Simulation summary

Compound  Symmetry  System  measured  Method  Remark  Work function φ [eV]
Cu8P  I4/mmm  (100) surface, 3.8 Å film  -  vdW-DF2  -  4.34
CrP2 (chromium diphosphide)  No. 12  (100) facet, 7.1 Å thick film  -  r2SCAN  -  4.71
Ir2Sn3  C2/c  (100) surface, 9.9 Å film  -  HSE06  -  4.27
Mg2Pd3Sn3  No. 193  (10-11) facet, 10.9 Å thick film  -  HSE06  -  4.26
ordered Ba0.5Sr0.25Ca0.25  No. 99  (110) facet, 6.8 Å thick film  -  HSE06  -  2.35
Ag2AlTe3  No. 9  (010) facet, 13.3 Å thick film  -  LDA  -  5.51
Ti4Ru5Sn  P4/mmm  (110) surface, 8.7 Å film  -  PBEsol  -  4.57
Pd8AgGa2  C2/m  (110) surface, 7.6 Å film  -  LDA  -  4.92
Pd4Ag  No. 71  (001) facet, 20.8 Å thick film  -  N12  -  4.69
rutile-type PdF2  P42/mnm  (001) surface, 5.2 Å film  -  r2SCAN  -  5.46
Ru3Ir  Imm2  (100) surface, 8.1 Å film  -  LDA  -  4.56
Ti6CuTe2  No. 189  (10-10) facet, 6.1 Å thick film  -  HISS  -  3.75
YRhGa  No. 62  (010) facet, 6.4 Å thick film  -  r2SCAN  -  3.53
Nb2CoSi2  C2/m  (010) surface, 3.7 Å film  -  HSE12s  -  4.45
ordered YPt2In0.5Al0.5  No. 164  (10-10) facet, 11.5 Å thick film  -  OFR2  -  3.69
Ca2YGa6  No. 191  (10-10) facet, 6.3 Å thick film  -  WC  -  3.92
CaMgCu  No. 57  (100) facet, 5.7 Å thick film  -  HSE06  -  2.94
Ge11C  No. 5  (100) facet, 4.1 Å thick film  -  WC  doubtful  4.58
NaCl-type tin monoselenide  -  (110) facet, 14.7 Å thick film  SnSe (Pnma): work function = 3.9 eV  LDA  -  4.30
Ag7Cu2  No. 164  (10-10) facet, 9.8 Å thick film  -  HISS  -  4.16
UCoP2  No. 129  (100) facet, 7.3 Å thick film  -  PBEsol+SOC  doubtful  4.07
YNi2Zn4  I4/mmm  (101) surface, 11.7 Å film  -  HSE06  -  4.49
TiNiCuAl  No. 216  (110) facet, 8.3 Å thick film  -  PBEsol  -  4.37
CrB-type manganese monoboride  -  (100) facet, 7.3 Å thick film  -  r2SCAN  -  4.10